the Sc2IrCoGa4 (010) surface in Amm2 (4.1 Å thick) was studied in r2SCAN, where its surface energy equals 1.69 J/m^2. The (100) surface of Cd5S2Se3 in I-4m2 (6.3 Å film) was studied in SCAN+rVV10 (remark: doubtful: it includes the strain energy of another functional's geometry), where its surface energy equals 0.51 J/m^2. Within PET-OMat-S (machine-learned potential), the (100) surface of MnFe3 in I4/mmm (5.1 Å film) is found to have a surface energy of 2.63 J/m^2. Within MS0, the TaWSi4 (110) surface in P4/mmm (4.6 Å thick) (remark: doubtful: it includes the strain energy of another functional's geometry) is found to have a surface energy of 2.34 J/m^2. Within r2SCAN, the (001) surface of OsAl2 in I4/mmm (8.3 Å film) is found to have a surface energy of 2.16 J/m^2. Within r2SCAN, the HfZr3S6 (010) surface in C2/m (10.7 Å thick) is found to have a surface energy of 0.75 J/m^2. Within r2SCAN, the Au3Ag2In (001) surface in P2/m (12.8 Å thick) is found to have a surface energy of 0.77 J/m^2. the BaPdAgZn (11-20) surface in R3m (9.0 Å thick) was studied in r2SCAN, where its surface energy equals 0.73 J/m^2. Within HSE06, the NbZnGa (100) surface in P4/nmm (9.2 Å thick) (remark: doubtful: it includes the strain energy of another functional's geometry) is found to have a surface energy of 2.07 J/m^2. Within r2SCAN+SOC, the Ti2MoPd (110) surface in Fm-3m (11.0 Å thick) is found to have a surface energy of 2.36 J/m^2. Within HSE06, the Zr3Sn (111) surface in Pm-3m (10.2 Å thick) (remark: doubtful: it includes the strain energy of another functional's geometry) is found to have a surface energy of 1.49 J/m^2. the YRhNiB2C (100) surface in I-4m2 (3.6 Å thick) was studied in r2SCAN, where its surface energy equals 2.26 J/m^2.